DFT results

compound; symmetry; system; method; displacement of Sr from the lattice site [Å]
magnesium monoxide (MgO); Fm3̄m, cubic; Sr incorporated on the Mg sublattice, electrically neutral; r2SCAN; 0.00